First-principles data

At the PBEsol ΔSCF on r²SCAN+rVV10 geometries level, an N atom (in a molecule with no bond to the surface; bonded to H and 2 C) of intact adsorbed imidazole on α-cristobalite SiO2(101) with 2.4 OSiMe3 and 2.4 OH per nm² (coverage 0.61 per nm²) (remark: its lab check passed, but had no case like this; one of several forms of this termination) shows a N 1s binding energy (referenced to the vacuum level of the adsorbate-free surface, calibrated to one measured line) of 405.99 eV.

At the HSE06 ΔSCF on r²SCAN+rVV10 geometries level, an N atom (bonded to 2 H and C, and to Al of the surface) of intact adsorbed MeNH2 on pristine α-Al2O3(0001) (at a coverage of 0.73/nm²) shows a N 1s binding energy (referenced to the vacuum level of the adsorbate-free surface, calibrated to one measured line) of 406.81 eV.

According to PBEsol ΔSCF on r²SCAN+rVV10 geometries, an N atom (bonded to 2 C and Ga, and to Ga of the surface) of intact adsorbed Ga(NMe2)3 on InGaZnO4 (amorphous, 6.9 surface OH per nm²) (at a coverage of 0.86/nm²) (remark: its lab check passed, but had no case like this; one small patch, and a learned potential made the glass; the surface is metastable, as it has a lower form; a bond of the surface opens) has a N 1s binding energy (referenced to the vacuum level of the adsorbate-free surface, calibrated to one measured line) of 404.23 eV.

At the RPBE ΔSCF on r²SCAN+rVV10 geometries level, an N atom (bonded to 2 C and Hf; one of 2 alike) of intact adsorbed Hf(NMe2)4 on uncovered (111) face of palladium (at a coverage of 0.95/nm²) (remark: its lab check passed, but had no case like this) shows a binding energy of the N 1s photoemission line (zero at the Fermi level, calibrated using one measured line) of 397.53 eV.

At the r²SCAN ΔSCF level, an added N atom (bonded to 3 Al at 1.81 to 1.90 Å and 1 Ti at 2.06 Å; 2.1 Å into the amorphous Al2O3 from the electrode's outer plane) at N on O's site (2.1 Å into the amorphous Al2O3 from the electrode's outer plane) in a stack of metal-insulator-metal stack (amorphous Al2O3, TiN(001) electrodes) (remark: atoms' shifts narrowly missed their lab check; one small model of the interface; the stack has a lower, rebuilt form) shows a N 1s CEBE (zero at EF, scale calibrated to one measured line) of 396.38 eV and a N 1s core-level shift relative to the mean binding energy inside the defect-free electrode of -0.75 eV.

At the HSE06 ΔSCF on r²SCAN+rVV10 geometries level, a surface N atom (bonded to H and 2 Si; 0.4 Å below the adsorbate-free surface's top heavy atom; one of 3 alike) beside reacted SiMe4 (split into C4H9Si (on Si) and 3 × H (on N)) on adsorbate-free β-Si3N4(0001) (at a coverage of 0.67/nm²) (remark: its lab check passed, but had no case like this; the surface is metastable, as it has a lower form; other products may be lower) shows a N 1s binding energy (referenced to the vacuum level of the adsorbate-free surface, calibrated to one measured line) of 403.19 eV and an EB(N 1s) − EB(substrate N 1s) of 0.53 eV.

At the r²SCAN ΔSCF on r²SCAN+rVV10 geometries level, an N atom (bonded to 2 C and Zr; one of 2 alike) of intact adsorbed Zr(NMe2)4 on bare monoclinic HfO2(-111) (coverage 0.76 per nm²) (remark: its lab check passed, but had no case like this) shows a N 1s binding energy (referenced to the vacuum level of the adsorbate-free surface, calibrated to one measured line) of 402.43 eV.

According to r²SCAN ΔSCF on r²SCAN+rVV10 geometries, an N atom (in C6H18HfN3; bonded to 2 C and Hf; one of 3 alike) of the adsorbed product of the step O-H* + Hf(NMe2)4 → O-Hf(NMe2)3* + HNMe2 on hydroxylated wurtzite ZnO(10-10) with 3.0 terminal OH, 3.0 bridging OH and 3.0 H2O per nm² (at a coverage of 0.75/nm²) (remark: its lab check passed, but had no case like this; the product may have lower forms) has a N 1s binding energy (referenced to the vacuum level of the adsorbate-free surface, calibrated to one measured line) of 401.92 eV.